First-principles data

formula; case; theory; remark; result
solid Rh2(C11H19N2)4 (C11H19N2 has SMILES CC(C)(C)c1cc(C(C)(C)C)[n-]n1); molecular crystal, space group C2/c, 2 formula units per primitive cell; rev-vdW-DF2; -; "density 1.320 g/cm³; length of the crystallographic unique axis 14.976 Å; lowest zone-centre optical phonon wavenumber 13 1/cm"
pristine Ru(0001); "reaction TiCl4 → TiCl3* + Cl* at a full inhibitor layer of butanethiol (bound by BuSH → C4H9S* + ½ H2; 5.7 per nm²), less one molecule per cell,, 1.57 nm² cell, gas at 10 Pa"; transition-state theory on r²SCAN+rVV10; "not checked against measurements; each molecule is taken to wait as the bound ion; from a constrained structure, not a true saddle; the adsorbed precursor is ionized, so this holds only at about one per cell; the inhibitors move aside, over an unknown barrier; the top may be a constrained point on the way into the layer; with estimated vibrations"; "log10 of the prefactor of the reaction from the adsorbed state in s⁻¹ at 250 °C 12.1; log10 of the rate constant from the adsorbed state in s⁻¹ at 250 °C 2.2"
bare Ta(110) surface; "C atom (in C8H10O2Ru; bonded to O and Ru, and to 3 Ta of the surface; one of 2 alike) of the adsorbed product of the step Ru(dmbd)(CO)3 → Ru(dmbd)(CO)2* + CO* (dmbd = 2,3-dimethylbutadiene), coverage 0.81 per nm²"; r²SCAN+rVV10; the product may have lower forms; "bond length d(C-O) 1.38 Å; bond length d(C-Ru) 2.11 Å; length of the shortest bond from carbon to surface tantalum 2.13 Å; longest adsorbate–surface C–Ta bond 2.28 Å; vertical offset Δz from the highest non-H atom of the pre-adsorption surface 1.4 Å"
a-InGaZnO (In:Ga:Zn = 1:1:4); "In atom (bonded to 6 O; 2.13 Å from the defect) at an O vacancy holding one H (charge -1; as H on metal; the missing O was bonded to 4 Zn; nearest metals Zn at 1.5 Å, Zn at 1.7 Å, In at 2.1 Å, Zn at 2.7 Å and Zn at 3.3 Å)"; r2SCAN; "such values missed their lab check, which had only other elements; a learned potential made the glass; it may ionize in a larger cell; metals trap two of the electrons, and in HSE06 such forms are almost never as stable as charge +1"; "nuclear quadrupole interaction constant C_Q(¹¹⁵In) 287 MHz; electric field gradient asymmetry parameter 0.80"
gaseous triethylantimony (SbEt3); "C atom (bonded to 3 H and C; one of 3 alike), isolated molecule"; r²SCAN+rVV10; -; "bond length d(C-H) 1.09 Å; d_C-C 1.52 Å"
the aqueous cleavage of the Ga-P bond of Ga(OH)2(H2O)-PH2 (a cluster model of GaP) by OH⁻; no further explicit waters, etchant at 1 mol/L, hydrolysis; LC-ωPBE-D3(BJ)/SMD//B3LYP-D4; "this method missed its lab check; the change with temperature is unreliable; the metal has fewer neighbors than in many solids, so may react far more easily than its film; the metal may hold too few waters; with so few waters the separated reactants lie too high, so the etchant seems too reactive; ωB97M-V's barriers on metals are below measured ones"; log10 of the Eyring rate constant per bond (s⁻¹) at 80 °C and 1 M etchant -2.1
gaseous GeCl2(NCMe); name: (acetonitrile)dichlorogermanium; binary-encounter-Bethe (BEB) theory on Hartree-Fock orbitals with an ωB97M-V threshold; not checked against measurements; "total cross section for ionization by electron impact at 10 eV 0.165 Å²; total cross section for ionization by electron impact at 12 eV 0.747 Å²; total cross section for ionization by electron impact at 15 eV 2.76 Å²; total cross section for ionization by electron impact at 20 eV 6.34 Å²; total cross section for ionization by electron impact at 30 eV 11.4 Å²; total cross section for ionization by electron impact at 50 eV 15.3 Å²"
gaseous Mn(CO)3; name: tricarbonylmanganese; ωB97M-V//ωB97X-D3(BJ); the doublet is spin-contaminated, so the true gap may differ much; electronic energy of the S = 1/2 state relative to the S = 3/2 state 0.46 eV
a free-standing (101) film of 8 cation layers cut from polar orthorhombic (Pca21) ZrO2; polar axis c, at -3% biaxial strain, bare, faces named by its polarization as cut; r²SCAN+rVV10; "this method missed its lab check; the film left that phase as it relaxed, and what it became depends on the search"; "(d_1,2 − d_bulk)/d_bulk for cation planes numbered from the +P face -9.5 %; (d_2,3 − d_bulk)/d_bulk for cation planes numbered from the +P face 6.9 %; (d_3,4 − d_bulk)/d_bulk for cation planes numbered from the +P face 7.2 %; (d_4,5 − d_bulk)/d_bulk for cation planes numbered from the +P face 3.7 %; (d_5,6 − d_bulk)/d_bulk for cation planes numbered from the +P face 7.2 %; (d_6,7 − d_bulk)/d_bulk for cation planes numbered from the +P face 7.0 %"
the aqueous equilibrium [Hg(H2O)6]²⁺ + C3H4N2 ⇌ [Hg(C3H4N2)(H2O)5]²⁺ + H2O; ligand, in any protonation state: imidazole; ωB97M-V/SMD//B3LYP-D4 with no outer waters; "this method missed its lab check; the method's mean absolute error on like measurements is 8.1 log units"; "base-10 logarithm of the binding constant K at 25 °C 7.7; ΔrG⦵(25 °C) -44.0 kJ mol⁻¹"
amorphous In-Ga-Zn oxide (In:Ga:Zn = 1:1:2); "O atom (bonded to 1 In and 3 Zn; 2.70 Å from the defect) at an O vacancy (charge +2; the missing O was bonded to 2 In and 2 Zn; nearest metals Zn at 2.1 Å, In at 2.1 Å, In at 2.5 Å, Zn at 2.7 Å and Zn at 3.3 Å)"; r2SCAN; "not checked against measurements; a learned potential made the glass; without the cell's charged background, about 0.2 eV higher per unit of positive charge; with the core hole its sign may differ"; "initial-state chemical shift of the O 1s binding energy from its mean in the defect-free film 0.87 eV; initial-state contribution to the O 1s binding energy shift, referenced to the same atom with no defect present 0.43 eV"
freestanding HfO2 membrane with (110) faces and 12 cation layers, derived from the tetragonal P42/nmc polymorph; indexed on a 3.6 × 3.6 × 5.2 Å cell, bare; one-shot HSE06 on r²SCAN+rVV10 orbitals and geometries; "not checked against measurements; it may have no barrier to the lower form; only metastable; the k-mesh can miss a band edge"; "ionisation potential averaged over the two faces 8.35 eV; E_vac − E_CBM averaged over both faces 2.79 eV; calculated band gap (counting any surface states) 5.56 eV"
Mo(110) with its terrace covered by 0.9 F per nm²; etch step *MoO + *F → MoOF(g) (the Mo is an adatom, and takes F from the terrace), 1.12 nm² cell; transition-state theory on r²SCAN+rVV10; "not checked against measurements; a higher saddle may lie on the way; the products lie above the transition state"; "log10 of the rate constant for crossing the barrier (in s⁻¹) at 25 °C 7.3; log10 of the rate constant for crossing the barrier (in s⁻¹) at 250 °C 9.7; log10 of the rate constant for crossing the barrier (in s⁻¹) at 600 °C 11.0"
one potassium atom on free-standing graphene with a six-atom hole (one ring) whose 6 rim atoms each carry one hydrogen atom; where it lands; r²SCAN+rVV10; this method missed its lab check; atom-to-midplane distance of the sheet 2.55 Å
Mo + CO dissociation channel of the isolated Mo(CO) molecule; -; ωB97M-V//ωB97X-D3(BJ); not checked against measurements; BDE(0 K) 0.28 eV
gas-phase dissociation AuMe⁻ → Au⁻ + CH3; -; ωB97M-V//ωB97X-D3(BJ); not checked against measurements; dissociation energy at 0 K 1.20 eV